formula  symmetry  system  method  remark  result
NiAsSe  Pmn2_1, No. 31  -  r2SCAN+rVV10  -  bulk modulus 116 GPa
WAlGe  P3212  (11-20) surface  r2SCAN meta-GGA  -  work function 4.50 eV
TiIrGe  F-43m, No. 216  -  r2SCAN meta-GGA  -  bulk modulus 175 GPa
cubic antiperovskite Ca3SbN  -  temperature: 300  Boltzmann equation in PET-MAD, on a structure that the potential relaxed and DFT didn't  -  κ_C/(κ_P + κ_C) at 300 K (phonon BTE, ML potential) 5.13 %; fractional four-phonon scattering rate Γ_4/Γ_tot of heat-carrying phonons at 300 K from the Boltzmann transport equation (BTE) using an ML interatomic potential 11.5 %; cutoff MFP giving half of the total lattice thermal conductivity at 300 K by the BTE with a machine-learned force field 10.7 nm; κ_L along a at 300 K (MLIP, BTE) 6.56 W m⁻¹ K⁻¹; lattice contribution to the thermal conductivity along b at 300 K (Boltzmann transport, ML interatomic potential) 6.56 W m⁻¹ K⁻¹; lattice thermal conductivity κ_L in the c direction at 300 K from the phonon BTE with a machine learning interatomic potential 6.56 W m⁻¹ K⁻¹
YSn2O3Cl  P4/nmm  -  r2SCAN meta-GGA  -  ΔE_f -2.24 eV per atom
ScZrC  F-43m, No. 216  -  r2SCAN meta-GGA  -  bulk modulus 111 GPa
NaNdSe2  R-3m, No. 166  -  DD-RSH-CAM  4f levels left out  theoretical VBM–CBM gap 2.99 eV
Cu2Si3O7  Cmc2_1, No. 36  -  r2SCAN+U+rVV10  -  relative area of the most exposed facet family in the Wulff construction 78 %; weighted surface energy γ̄ (Wulff shape) 0.52 J/m^2
Pd5Cu4Be9  P4/mmm, No. 123  -  r2SCAN meta-GGA  -  net spin moment 0.00 μB/atom
Li3Zn4SbS8(110) surface  P-4, No. 81  -  r2SCAN meta-GGA  -  ionization energy 5.89 eV
CsCl-type MgRh  Pm-3m  -  r2SCAN meta-GGA  -  density ρ 7.17 g cm⁻³; formation energy with respect to competing phases -62 meV per atom; E_coh 4.04 eV per atom; DOS at E_F 0.45 per eV per atom
CuHgBeAlTe4  I-4  -  r2SCAN meta-GGA  -  volume per atom 27.8 Å³/atom
Cs2LiGe3Sb  P213  -  r2SCAN meta-GGA  -  bulk modulus 18 GPa
Mg4Sb2O9(0001) surface  P-3c1, No. 165  atoms: as cut  r2SCAN meta-GGA  -  ionisation potential from a semi-local functional 3.16 eV; electron affinity (semilocal DFT) -0.57 eV
Pd7PtIn2Al2(210) surface  Pm, No. 6  -  RPBE  on the Pd3PtAl2 side of (210), C next to Pt, O to Al and Pd  DFT-RPBE CO2 dissociation barrier starting from the gas-phase molecule 0.80 eV; E_TS for CO2 dissociation in RPBE 0.80 eV
Ge7As  P-3m1, No. 164  -  r2SCAN+rVV10  -  density ρ 5.37 g cm⁻³; formation energy with respect to competing phases 36 meV per atom; E_coh 3.91 eV per atom; DOS at E_F 0.02 per eV per atom
Li5Ta6Se12  Pnnm, No. 58  -  r2SCAN meta-GGA  -  net spin moment 0.00 μB/atom
Ti2SnN  P6_3/mmc, No. 194  -  r2SCAN meta-GGA  -  volume per atom 14.5 Å³/atom
Li2MgSiTe2Se2  Pc, No. 7  -  r2SCAN meta-GGA  -  ΔE_f -0.94 eV per atom
CuGe2  Fm-3m, No. 225  -  r2SCAN meta-GGA  -  density ρ 6.84 g cm⁻³; formation energy with respect to competing phases 203 meV per atom; E_coh 3.67 eV per atom; DOS at E_F 0.35 per eV per atom
AgCuWS4  I222, No. 23  -  r2SCAN meta-GGA  -  high-frequency dielectric constant ε_∞ (r2SCAN) 5.53
W2RuN  P6_3/mmc, No. 194  -  r2SCAN meta-GGA  -  volume per atom 12.5 Å³/atom
Ti5Ta3Al2B4C4  P63/mmc  -  r2SCAN meta-GGA  -  bulk modulus 223 GPa
MgNiSi  P4/nmm, No. 129  -  r2SCAN meta-GGA  -  rigidity modulus 46 GPa; E 121 GPa